Calculations on gaseous BH3(NCMe) (name: (acetonitrile)trihydridoboron) with binary-encounter-Bethe (BEB) theory on G0W0 levels//ωB97X-D3(BJ) (remark: not checked against measurements) yield a total ionization cross section at an incident electron energy of 100 eV of 9.46 Å², a total ionization cross section at an incident electron energy of 200 eV of 7.44 Å², a total ionization cross section at an incident electron energy of 500 eV of 4.34 Å² and a total ionization cross section at an incident electron energy of 1000 eV of 2.62 Å².
Calculations on gaseous RhF2 (name: rhodium difluoride) with binary-encounter-Bethe (BEB) theory on G0W0 levels//ωB97X-D3(BJ) (remark: not checked against measurements) yield a total ionization cross section at an incident electron energy of 100 eV of 7.81 Å², a total ionization cross section at an incident electron energy of 200 eV of 6.95 Å², a total ionization cross section at an incident electron energy of 500 eV of 4.50 Å² and a total ionization cross section at an incident electron energy of 1000 eV of 2.85 Å².
With binary-encounter-Bethe (BEB) theory on G0W0 levels//ωB97X-D3(BJ), we obtain for gaseous GeF4(thf) (name: tetrafluoro(tetrahydrofuran)germanium) (remark: not checked against measurements) a total ionization cross section at an incident electron energy of 100 eV of 18.6 Å², a total ionization cross section at an incident electron energy of 200 eV of 16.0 Å², a total ionization cross section at an incident electron energy of 500 eV of 10.1 Å² and a total ionization cross section at an incident electron energy of 1000 eV of 6.28 Å².
With binary-encounter-Bethe (BEB) theory on G0W0 levels//ωB97X-D3(BJ), we obtain for gaseous ZrCl4(AsH3) (name: (arsine)tetrachlorozirconium) (remark: not checked against measurements) a total ionization cross section at an incident electron energy of 100 eV of 21.9 Å², a total ionization cross section at an incident electron energy of 200 eV of 16.8 Å², a total ionization cross section at an incident electron energy of 500 eV of 9.52 Å² and a total ionization cross section at an incident electron energy of 1000 eV of 5.69 Å².
Calculations on gaseous WO3 (name: tungsten trioxide) with binary-encounter-Bethe (BEB) theory on G0W0 levels//ωB97X-D3(BJ) (remark: not checked against measurements) yield a total ionization cross section at an incident electron energy of 100 eV of 9.41 Å², a total ionization cross section at an incident electron energy of 200 eV of 8.03 Å², a total ionization cross section at an incident electron energy of 500 eV of 5.01 Å² and a total ionization cross section at an incident electron energy of 1000 eV of 3.12 Å².
With binary-encounter-Bethe (BEB) theory on G0W0 levels//ωB97X-D3(BJ), we obtain for gaseous AlMe2(vinyl) (name: dimethyl(vinyl)aluminium) (remark: not checked against measurements) a total ionization cross section at an incident electron energy of 100 eV of 14.5 Å², a total ionization cross section at an incident electron energy of 200 eV of 11.1 Å², a total ionization cross section at an incident electron energy of 500 eV of 6.34 Å² and a total ionization cross section at an incident electron energy of 1000 eV of 3.80 Å².
Calculations on gaseous AlCl3(PH3) (name: trichloro(phosphine)aluminium) with binary-encounter-Bethe (BEB) theory on G0W0 levels//ωB97X-D3(BJ) (remark: not checked against measurements) yield a total ionization cross section at an incident electron energy of 100 eV of 16.7 Å², a total ionization cross section at an incident electron energy of 200 eV of 12.6 Å², a total ionization cross section at an incident electron energy of 500 eV of 7.09 Å² and a total ionization cross section at an incident electron energy of 1000 eV of 4.22 Å².